* amorphous SiO2 with 4.1 OH per nm², etch step (*O)SiF3 + HF(g) → *OH + SiF4(g) (HF breaking the last Si-O back bond; once the site has reacted with 1 HF), at a site where one Si atom starts bonded to F at 1.56, F at 1.57, F at 1.57, O at 1.59 Å, 1.45 nm² cell: r²SCAN+rVV10 (remark: one patch of a glass that a learned potential made; one site of one small amorphous model; the saddle covers only part of the step; the surface is metastable, as it has a lower form) ZPE(TS) − ZPE(adsorbed state) -0.08 eV, ΔZPE of the transition state relative to the separated reactants 0.00 eV
* zinc-blende Si0.5Ge0.5, B replacing Si adjacent to a Si vacancy, an ordered alloy, charge 0, spin 1/2, about Cs symmetry, nucleus: Si with 4 Ge at 2.39 to 2.44 Å, 5.91 Å from the atom with the most spin, mean of 2 alike: DD-PBE0 on HSE06 geometries spin-up minus spin-down electron count in the atom's Voronoi cell 0.032 electrons
* gas-phase reaction Ni(acnac)2 → Ni(acnac) + acnac, acnac: 4-methylamino-3-penten-2-onato: ωB97M-V//PBE0-D3(BJ) (remark: not checked against measurements; a ground state's spin is unsure) bond-breaking enthalpy at 298 K 361.3 kJ mol⁻¹, ΔrG (298 K, 1 bar) 299 kJ mol⁻¹, ΔrG (500 K, 1 bar) 255 kJ mol⁻¹, ΔrG (700 K, 1 bar) 212 kJ mol⁻¹
* amorphous Al2O3 with 7.2 OH per nm², reaction benzaldehyde → benzaldehyde* (bound by its C and its O), 1.11 nm² cell, gas at 10 Pa: transition-state theory on HSE06-D3(BJ)//r²SCAN+rVV10 (remark: r2SCAN+rVV10 missed its lab check on sticking probabilities; one patch of a glass that a learned potential made; the product can fall back, so it assumes a further step that takes 1 s; the product is barely a minimum; the slab has a lower form; with estimated vibrations) log10 of the site-normalized net reaction rate in s⁻¹ at 150 °C, with competing channels neglected -12.7, log10 of the site-normalized net reaction rate in s⁻¹ at 250 °C, with competing channels neglected -13.2, log10 of the site-normalized net reaction rate in s⁻¹ at 350 °C, with competing channels neglected -13.5, log10 of the site-normalized net reaction rate in s⁻¹ at 450 °C, with competing channels neglected -13.8
* diamond (C), Mg at an interstitial site, uncharged defects, concentration 1×10^20 cm^-3: PBEsol (partly with r²SCAN force constants) + T-matrix and Boltzmann transport (remark: the same calculation in r2SCAN missed its lab check; from a small supercell, whose images affect the defect strongly) lattice thermal conductivity reduction at room temperature 80 %, increase in thermal resistivity at room temperature 1.7 m K/kW
* Si(CH3)3(OH)/Ru(0001): detailed balance with unit sticking on r²SCAN+rVV10//rev-vdW-DF2 (remark: the same calculation in rev-vdW-DF2 missed its lab check on binding energies) log10 of the desorption rate constant in s⁻¹ at 200 °C 5.3, log10 of the desorption rate constant in s⁻¹ at 300 °C 7.2, log10 of the desorption rate constant in s⁻¹ at 400 °C 8.5
* the reaction COH* → CO* + H* on Si-terminated CoSi2(111): harmonic transition-state theory on r²SCAN+rVV10//rev-vdW-DF2 (remark: the same calculation in rev-vdW-DF2 missed its lab check on barriers) log10 kf(200 °C) in s⁻¹ 8.1, log10 kf(300 °C) in s⁻¹ 8.9, log10 kf(400 °C) in s⁻¹ 9.5, log10 of the reverse rate coefficient in s⁻¹ per surface site at 300 °C, for unit coverages of the reacting species -5.8
* gas-phase reaction TeH(NHMe) → TeH + NHMe: a collision-limit estimate on PBE0-D3(BJ) (remark: not checked against measurements; spin-orbit coupling is treated only roughly) log₁₀ of the upper-bound high-pressure-limit rate coefficient in s⁻¹ at 200 °C -2.5, log₁₀ of the upper-bound high-pressure-limit rate coefficient in s⁻¹ at 300 °C 1.0, log₁₀ of the upper-bound high-pressure-limit rate coefficient in s⁻¹ at 400 °C 3.4